Computed values

| crystal | space group | system | method | remark | result |
|---|---|---|---|---|---|
| monoclinic Cd2C3 | C2/m | on the lattice of Mg2C3 | HSE06 | without LO-TO splitting | maximum zone-center phonon frequency (no LO-TO splitting) 1769 cm^-1 |
| tetragonal Hf8Rh2AgAu | I4/mmm | - | r2SCAN | - | electronic density of states near the Fermi level (within about 0.4 eV) 0.565 states/eV per atom; maximum zone-centre vibrational frequency of the computational cell 176.8 cm^-1; energy of mixing ΔE_mix (reference states: Hf4RhAu and Hf4RhAg, both in space group P4/mmm) -1.885 meV/atom |